Simulation summary

Calculations on monoclinic V$_{4}$Cd$_{5}$O$_{12}$ (space group #15) (lattice fixed to that of V$_{4}$Mn$_{5}$O$_{12}$) with r²SCAN yield a computed bandgap of 0.19 eV.
Calculations on tetragonal ZrMn$_{2}$Pd$_{9}$ (space group #123) ([100] axis strained uniaxially by -1.2%) with GGA-PBEsol yield a magnetization M of 0.71 Bohr magnetons per atom.
Calculations on tetragonal MgSn$_{3}$O$_{4}$ (space group #99) (external pressure of 1 GPa) with MACE-MPA-0+D3(BJ) (machine-learned potential) yield an average volume per atom of 17.1 Å^3/atom.
With r²SCAN, we obtain for rhombohedral Ti$_{3}$MoC$_{3}$N (space group #160) an average volume per atom of 10.0 Å^3/atom.
Calculations on rhombohedral CsLiInBi (space group #160) with PET-OMAD-S (machine-learned potential) yield a G$_{VRH}$ of 10.00 GPa, an E$_{Hill}$ of 24.84 GPa, an elastic modulus C$_{11}$ of 32.17 GPa, an elastic modulus C$_{12}$ of 10.56 GPa, an elastic modulus C$_{13}$ of 7.68 GPa and an elastic modulus C$_{33}$ of 28.65 GPa.
Calculations on Ga4Al3As3Sb4 (space group R3m) with HSE yield a computed bandgap of 0.23 eV.
With GGA-PBEsol, we obtain for rhombohedral In$_{3}$AlAs$_{4}$ (space group #166) an average volume per atom of 21.5 Å^3/atom.
Calculations on Y2NiZn3 (space group Pmm2) with MACE-MPA-0 (machine-learned potential) yield an average volume per atom of 19.8 Å^3/atom.